First-principles data

According to r²SCAN+rVV10, CF2 adsorbed on GaN(0001) with 3/4 ML F (three F per four top Ga atoms) (associative (non-dissociative) adsorption at 0.95 nm⁻²) (remark: the slab has an unscreened polarization field; a bond of the surface opens) has a length of the shortest adsorbate-to-surface F-Ga bond of 2.04 angstrom, a length of the shortest adsorbate-to-surface C-Ga bond of 1.94 angstrom, a length of the shortest adsorbate-to-surface C-N bond of 1.38 angstrom and a largest C-F bond length change, adsorbed minus free molecule of 0.200 angstrom.